Simulation summary

hexagonal silicon carbide (#186), B_Si at a 90° Si-core Shockley partial on the (0001) basal plane, 4H polytype, Burgers vector 1/3⟨1-100⟩, line along ⟨11-20⟩, glide plane (0001), core structure: glide set, with the double-period reconstruction, one defect per 12.3 Å of line
functional: dielectric-dependent r2SCAN hybrid on r2SCAN geometries
remark: the same calculation in r2SCAN missed its lab check in Si
E_b to the dislocation (E_b > 0 attractive), E_F at midgap, q_core = +1, q_bulk = -1: 0.93 eV

amorphous InGaZnO4 with 6.9 OH groups/nm², C atom (bonded to 3 H and C) of intact adsorbed EtOH, at a coverage of 0.86/nm²
functional: r2SCAN ΔSCF on r2SCAN+rVV10 geometries
remark: not checked against measurements; one small patch, and a learned potential made the glass; the surface is metastable, as it has a lower form
core-level C 1s binding-energy shift (relative to C bonded to 3 H and C in gaseous EtOH): -0.85 eV
initial-state part of the C 1s shift (relative to C bonded to 3 H and C in gaseous EtOH): 0.45 eV
final-state (screening) part of the C 1s shift (relative to C bonded to 3 H and C in gaseous EtOH): -1.30 eV